Task: estimate the RPBE result for N segregants at the asymmetric 52.2° Σ75 (3 4̄ 0)/(2 1̄1 10) grain boundary in fcc Rh (energetically lowest configuration sampled, 3.69 solute atoms per square nanometre) (remark: not checked against measurements; the solute changed the boundary's structure; a lower structure may exist).
Answer: ΔE_seg averaged per solute atom, reference most stable site in bulk Rh (negative = bound) -1.19 eV